DFT results

[HISS] monoclinic HfO2 [P21/c], Mo_i center, M_tot = 1 μ_B at q = -1, M_tot = 0 μ_B at q = -2 (remark: the carrier changes its orbital on the way; such barriers missed their lab check, and real ones can be far lower): classical capture barrier from the configuration-coordinate curves (electron capture at charge -1) = 0.14 eV, Marcus capture barrier (electron capture at charge -1) = 0.07 eV
[r2SCAN] amorphous InGaZnO4 (cooled at 3 K/ps), O atom (neighbours Ga at 1.84 Å (which has 4 O), Ga at 1.97 Å (5 O), In at 2.15 Å (6 O)), defect-free, quenched sample 8 (remark: not checked against measurements; a learned potential made the glass): initial-state O 1s binding-energy shift (relative to its element's mean in the defect-free film) = -0.57 eV
[transition-state theory on CCSD(T)//PBE0-D3(BJ)] gas-phase reaction MoO2F2 + SiH4 → MoO2HF + SiH3F (remark: not checked against measurements): log10 of the rate per molecule in s⁻¹ under 100 Pa of the co-reactant (200 °C) = -4.0, log10 of the rate per molecule in s⁻¹ under 100 Pa of the co-reactant (300 °C) = -2.8, log10 of the rate per molecule in s⁻¹ under 100 Pa of the co-reactant (400 °C) = -2.0
[a mean-field microkinetic model on RPBE//rev-vdW-DF2 (worse than guessing on published processes)] thermal ALD of NiAl on Al/Ni-terminated NiAl(110) from Ni(CO)4, then Al(CH3)3, then H2, doses: 10 Pa for 2 s then 100 Pa for 10 s then 100 Pa for 10 s, with 5 s purges (remark: this model missed its lab check; growth from the precursor alone may be false; the model has no sink for the precursor's carbon, so any that stays limits growth; no growth of NiAl; that may be false, as this functional puts deposition too far uphill): net Al growth per cycle (100 °C) = 0.00 atoms/nm², net Ni growth per cycle (100 °C) = 0.00 atoms/nm²
[B2GP-PLYP-D3(BJ)//ωB97X-D3(BJ)] dissociative electron attachment to gas-phase IrBr producing Ir⁻ and Br (remark: not checked against measurements): thermochemical threshold energy at 0 K = 1.52 eV
[HSE06] nitrogen vacancy (V_N) in the vicinity of the Si3N4/Si(111) interface, 2.2 Å from interface 2 on the amorphous Si3N4 side, bonded to 3 Si atoms, E_F at the valence-band top of Si, relative to molecular N2 (remark: one site in one model; not checked against measurements): formation energy (charge +1) = 4.14 eV, formation energy (charge 0) = 5.12 eV, formation energy (charge -1) = 4.70 eV
[r2SCAN+rVV10] otherwise adsorbate-free Si0.5Ge0.5(001) 2×1 surface, epitaxially strained to Si (−2.0%), reaction H* + H* → H2(g) (recombinative desorption) at neighbouring atoms of two dimers in one row (Si-H and Ge-H), in-plane supercell area 2.36 nm² (remark: not checked against measurements; includes a rearrangement after desorption; one random arrangement of the alloy): desorption energy of the gaseous product = -0.22 eV
[r2SCAN+rVV10] amorphous SiO2 with an OH coverage of 4.1 nm⁻², etch step (*O)3Si(OH) + HF(g) + NH3(g) → (*O)2SiF(OH) + *OH + NH3(g) (HF breaking the Si-O back bond, with NH3 as the proton's relay), starting geometry around one Si atom: Si-O bonds of 1.60, 1.63, 1.64 and 1.64 Å, in a cell of 1.45 nm² (remark: not checked against measurements; one patch of a glass that a learned potential made; one site of one small amorphous model; the surface is metastable, as it has a lower form): co-adsorption energy of both molecules before reaction (negative if bound) = -1.83 eV, reaction energy (from the separated reactants to the separated products) = -0.92 eV, reaction energy (from the separated reactants to the separated products, at the best site found) = -1.68 eV, reaction energy (from the separated reactants to the adsorbed products, before desorption) = -1.64 eV
[transition-state theory on RPBE//r2SCAN+rVV10] otherwise H-covered Si(001)-2×1, calculated in a cell of four dimers, reaction Cl* + H* → HCl(g) (recombinative desorption) at neighbouring atoms of two dimers in one row (Si-Cl and Si-H), in-plane supercell area 1.18 nm² (remark: r2SCAN+rVV10 missed its lab check on barriers; a lower path may exist; the saddle may be that of another motion): log10 of the rate constant of crossing the barrier in s⁻¹ (400 °C) = -6.6, log10 of the rate constant of crossing the barrier in s⁻¹ (600 °C) = -1.7, log10 of the rate constant of crossing the barrier in s⁻¹ (800 °C) = 1.4, log10 of the rate constant of crossing the barrier in s⁻¹ (1000 °C) = 3.5
[harmonic transition-state theory on rev-vdW-DF2] O elimination from cyclo[CH(O)CH2CH2CHCHCH2CH2CH]* on Cu(111) to give cod* + O*, cod: 1,5-cyclooctadiene (remark: this method missed its lab check on barriers): log10 of the forward rate constant in s⁻¹ (200 °C) = 5.8, log10 of the forward rate constant in s⁻¹ (300 °C) = 7.1, log10 of the forward rate constant in s⁻¹ (400 °C) = 8.1, log10 of the backward rate constant in s⁻¹ (300 °C, per site at unit coverages) = 5.2
[B3LYP-D4/C-PCM with 12 explicit outer waters] neutral complex [Ge(C6H4O2)(OH)2(H2O)] in water, trigonal bipyramidal, singlet, ligand bound by 2 phenolic O; ligand, in any protonation state: catecholate: mean bond length from Ge to the ligand's phenolic O = 1.877 Å, mean bond length from Ge to hydroxide = 1.790 Å, mean bond length from Ge to water = 1.976 Å, number of hydrogen bonds donated to the outer waters = 4, number of hydrogen bonds accepted from the outer waters = 5
[HSE06 + Boltzmann transport with a constant mean free path] La3AlC [Pm-3m], at the r2SCAN equilibrium geometry (remark: the same calculation in r2SCAN missed its lab check): apparent carrier density from the size of the mean Hall coefficient at 295 K = 4.09 ×10²² cm⁻³, Hall mobility at 295 K per nm of mean free path = 0.369 cm²/(V s)
[RPBE] atomic Br adsorbed on Ru(0001), with a quarter layer of O in hcp hollows (2×2), adsorbate loading of 0.99 per nm²: shortest bond from adsorbate Br to surface Ru = 2.65 Å
[RPBE] isolated Cu atom adsorbed at the B-type ledge of Ir(111) (triangular microfacet geometry) (remark: the same calculation in r2SCAN+rVV10 missed its lab check on metal adatoms): adsorption energy at the step's foot, from the free atom (negative if bound) = -3.264 eV
[r2SCAN] polar orthorhombic (Pca21) ZrO2 with Zn on 3.12% of the cation sites and compensating vacancies on 1.56% of the O sites, (111)-oriented film, ε = +2% (biaxial), one Zr31ZnO63 special quasirandom structure, monodomain, x1 along the long cell axis, x3 along P referenced to fluorite (remark: not checked against measurements): elastic constant C44 = 69 GPa, elastic constant C55 = 49 GPa, elastic constant C66 = 85 GPa
[transition-state theory on rev-vdW-DF2//r2SCAN+rVV10] hydroxylated monoclinic ZrO2 (-111) surface with a bridging OH density of 4.5 nm⁻², HfCl4 adsorbed on a full inhibitor layer of butylphosphonic acid (bound by BuPO3H2 + OH* → PC4H10O3* + H2O; 4.5 per nm²), less one molecule per cell,, 1.33 nm² slab cell, gas phase at 10 Pa (remark: not checked against measurements; a better pose may have been missed; the reference layer relaxed to a lower form; with estimated vibrations): log10 of the equilibrium fractional coverage by the intact molecule, ignoring reactions (250 °C) = -9.4
[scalar-relativistic ωB97M-V] an isolated pair of neutral He and Fe atoms, lowest electronic state found, relative to the separate atoms (remark: not checked against measurements): interaction energy (0.05 Å apart) = 10377.0 eV, interaction energy (0.07 Å apart) = 6554.9 eV, interaction energy (0.1 Å apart) = 3871.6 eV, interaction energy (0.125 Å apart) = 2727.1 eV, interaction energy (0.15 Å apart) = 2018.1 eV, interaction energy (0.2 Å apart) = 1199.6 eV
[r2SCAN+rVV10] HBr on hydroxylated β-Ga2O3(010) with 5.8 nm⁻² terminal and 5.8 nm⁻² bridging OH, molecularly adsorbed at 0.73 per nm² (remark: at best metastable, as a reacted form is lower in r2SCAN+rVV10): shortest hydrogen bond (Br-H···O, from the adsorbate's H to the acceptor) = 1.98 Å, largest change in Br-H bond length on adsorption = 0.029 Å
[ωB97M-V/SMD//B3LYP-D4 with no outer waters] neutral complex [Sb(H3SiO4)(OH)2(H2O)] in water, seesaw, singlet, ligand bound by 1 O, protonated at O ×3; ligand, in any protonation state: silicate: Wiberg bond order from Sb to the ligand's O = 0.61, Wiberg bond order from Sb to hydroxide = 0.67, Wiberg bond order from Sb to water = 0.15
[HSE06] O-site vacancy in 2:1 In:Zn amorphous oxide (cation atomic ratio), 168-atom model no. 2 (remark: a learned potential made the glass; not checked against measurements; the RPA puts such levels lower in energy; the neutral vacancy may ionise in a larger cell): transition level below conduction band (+2/0, between each charge's most stable site) = -0.72 eV
[ωB97X-D3(BJ)] reactant complex of the gas-phase reaction HN(CH3)2 + SiF(OSiH3)3 → HF + Si(OSiH3)3(N(CH3)2), singlet; second reactant: a molecular model of a fluoride; surface modeled: silica: Si-N distance (bond that the reaction forms) = 2.07 Å, Si-N Mayer bond order (bond that the reaction forms) = 0.62
[HSE06 ΔSCF on r2SCAN geometries] sinoite (Si2N2O), (N_O–N_O) defect complex, charge 0, atom: Si with 4 N at 1.70 to 1.74 Å, 1.7 Å from the defect (remark: such values missed their lab check; the frozen core may make Si's shifts 10 to 20% too large): core-level Si 2p binding-energy shift (relative to the perfect crystal) = -0.43 eV
[r2SCAN+rVV10] Br adsorbed on clean Mo(110), coverage 4.8 nm⁻², removal of one surface atom as MoBr4(g), 0.84 nm² slab cell (remark: not checked against measurements; an upper bound): removal energy (at the easiest site found, with any ligands taken from the surface) = 10.61 eV
[one-shot HSE06 on r2SCAN+rVV10 orbitals and geometries] unsupported (110) nanosheet comprising 16 cationic layers of m-Hf0.5Zr0.5O2 (P21/c), alternately stacked hafnium and zirconium planes, uncoated (remark: not checked against measurements): surface energy (mean of both faces) = 1.45 J/m2, energy relative to the bulk monoclinic (P21/c) phase = 215.4 meV per cation, energy of the crystal that it was cut from relative to the bulk monoclinic (P21/c) phase = 0.1 meV per cation